Simulation summary

- Cu3 Fe2 Mg1 O8 (#12): r²SCAN+U bulk modulus 71 GPa
- ferrous pseudobrookite (iron dititanate), temperature: 300: Boltzmann equation in the hybrid HSE06 mean width of the phonons, as a share of their frequency, at 300 K by the Boltzmann equation in HSE06 3.49 %, share of the lattice thermal conductivity that is tunnelling between modes at 300 K by the Boltzmann equation in HSE06 9.70 %
- Bi3 O12 Sb1 W2 (#1): phonons at Γ and the response to a field (r²SCAN) static permittivity, as AMSET was given it 52.1, polar phonon's effective energy 45 meV
- Co1 Fe3 Nb2 (11-23) (#194): r²SCAN surface energy 2.76 J/m2